First-principles data

Calculations on In6Mg5Ca (Immm, #71) with r2SCAN yield a principal EFG component Vzz at the Ca site of 0.39 ×10²¹ V/m², a calcium electric field gradient (EFG) asymmetry parameter of 0.61, an absolute value of the nuclear quadrupole coupling constant of calcium of 0.385 MHz and a frequency of the uppermost Ca NQR line of 0.079 MHz.
Calculations on OsYB4 (Pbam, #55) with r2SCAN yield a principal EFG component Vzz at the Y site of 3.60 ×10²¹ V/m² and an yttrium electric field gradient (EFG) asymmetry parameter of 0.29.